Calculated properties

YAlO3 (Pnma) by r2SCAN -> nearest-neighbour Al–O distance 1.90 Å, nearest-neighbour Y–O distance 2.25 Å
CsAgI2Br6 (P1, triclinic) by r2SCAN+rVV10 -> nearest-neighbour spacing d(Br–Br) 2.45 Å, nearest-neighbour Ag–Br distance 2.63 Å, nearest-neighbour I–Br distance 2.66 Å, nearest-neighbour Cs–Br distance 3.63 Å
AlTiO3 (P1) by r2SCAN+U -> nearest-neighbour Al–O distance 1.85 Å, nearest-neighbour Ti–O distance 1.94 Å
chromium(III) telluride (P-31c, trigonal) by r2SCAN -> nearest-neighbour Cr–Te distance 2.73 Å
SrCoGe (P4/nmm, tetragonal) by r2SCAN+rVV10 -> nearest-neighbour Co–Ge distance 2.37 Å, nearest-neighbour Sr–Ge distance 3.19 Å
YInBr6 (C2, monoclinic) by r2SCAN+rVV10 -> nearest-neighbour In–Br distance 2.69 Å, nearest-neighbour Y–Br distance 2.80 Å
BaFe3(PO4)3 (Imma, orthorhombic) by r2SCAN+U -> nearest-neighbour P–O distance 1.52 Å, nearest-neighbour Fe–O distance 2.00 Å, nearest-neighbour Ba–O distance 2.73 Å
Cu2SiTe3 (Imm2, orthorhombic) by r2SCAN+rVV10 -> nearest-neighbour Si–Te distance 2.51 Å, nearest-neighbour Cu–Te distance 2.53 Å
Ag2GeS3 (Cmc21, orthorhombic) by r2SCAN -> nearest-neighbour Ge–S distance 2.18 Å, nearest-neighbour Ag–S distance 2.52 Å
iron orthogermanate (I41/a, tetragonal) by r2SCAN+U -> nearest-neighbour Ge–O distance 1.78 Å, nearest-neighbour Fe–O distance 2.11 Å
HfTa3C4 (Pm-3m, cubic) by r2SCAN -> nearest-neighbour Hf–C distance 2.25 Å, nearest-neighbour Ta–C distance 2.25 Å
Na4Ag2BiP (Amm2) by r2SCAN -> nearest-neighbour Ag–P distance 2.45 Å, nearest-neighbour Ag–Bi distance 2.78 Å, nearest-neighbour spacing d(Na–Na) 3.09 Å, nearest-neighbour Na–P distance 3.09 Å
CaIn2P2 (P63/mmc, hexagonal) by r2SCAN -> nearest-neighbour In–P distance 2.62 Å, nearest-neighbour Ca–P distance 2.95 Å
rock-salt dysprosium monoselenide by r2SCAN -> nearest-neighbour Dy–Se distance 2.87 Å
matlockite-type praseodymium oxychloride by r2SCAN -> nearest-neighbour Pr–O distance 2.37 Å, nearest-neighbour Pr–Cl distance 3.10 Å
Mg2V4O9 (C2/c, monoclinic) by r2SCAN -> nearest-neighbour V–O distance 1.85 Å, nearest-neighbour Mg–O distance 2.01 Å
Fr2Zn5(HPO4)6·4H2O (P-1, triclinic) by r2SCAN -> nearest-neighbour H–O distance 0.97 Å, nearest-neighbour P–O distance 1.50 Å, nearest-neighbour Zn–O distance 1.93 Å, nearest-neighbour Fr–O distance 3.12 Å
NaRhZrO4 (Imma, orthorhombic) by r2SCAN -> nearest-neighbour Rh–O distance 2.08 Å, nearest-neighbour Zr–O distance 2.11 Å, nearest-neighbour Na–O distance 2.16 Å
Mo3SeCl7 (P3m1, trigonal) by r2SCAN+U+rVV10 -> nearest-neighbour Mo–Cl distance 2.48 Å, nearest-neighbour Mo–Se distance 2.57 Å
Zn2SiO4 (I-42d) by r2SCAN -> nearest-neighbour Si–O distance 1.64 Å, nearest-neighbour Zn–O distance 1.96 Å
SrSnF4 (P4/nmm, tetragonal) by r2SCAN+rVV10 -> nearest-neighbour Sn–F distance 2.06 Å, nearest-neighbour Sr–F distance 2.46 Å
Sm2CoScO6 (P21/c, monoclinic) by r2SCAN+U -> nearest-neighbour Co–O distance 1.93 Å, nearest-neighbour Sc–O distance 2.07 Å, nearest-neighbour Sm–O distance 2.32 Å
GaAl3N4 (Pmn21, orthorhombic) by r2SCAN -> nearest-neighbour Al–N distance 1.88 Å, nearest-neighbour Ga–N distance 1.95 Å
Ta2MoSe6 (C2/m) by r2SCAN+rVV10 -> nearest-neighbour Ta–Se distance 2.47 Å, nearest-neighbour Mo–Se distance 2.60 Å
YBiO3 (Pnma, orthorhombic) by r2SCAN -> nearest-neighbour Bi–O distance 2.16 Å, nearest-neighbour Y–O distance 2.28 Å
Y4C5 (Pbam, orthorhombic) by r2SCAN -> nearest-neighbour spacing d(C–C) 1.32 Å, nearest-neighbour Y–C distance 2.41 Å
Sr3Ga2As4 (C2/c, monoclinic) by r2SCAN+rVV10 -> nearest-neighbour Ga–As distance 2.46 Å, nearest-neighbour Sr–As distance 3.05 Å
Ca4RuO6 (R-3c) by r2SCAN -> nearest-neighbour Ru–O distance 2.01 Å, nearest-neighbour Ca–O distance 2.32 Å
Sr2FeIr (R3m, rhombohedral) by r2SCAN+rVV10 -> nearest-neighbour Fe–Ir distance 2.42 Å, nearest-neighbour Sr–Fe distance 3.20 Å, nearest-neighbour Sr–Ir distance 3.20 Å
TlTcBr6 (C2/m) by r2SCAN+rVV10 -> nearest-neighbour Tc–Br distance 2.50 Å, nearest-neighbour Tl–Br distance 2.84 Å
carlfriesite (CaTe3O8) by r2SCAN -> nearest-neighbour Te–O distance 1.89 Å, nearest-neighbour Ca–O distance 2.37 Å
WO3 (Pbcm) by r2SCAN -> nearest-neighbour W–O distance 1.77 Å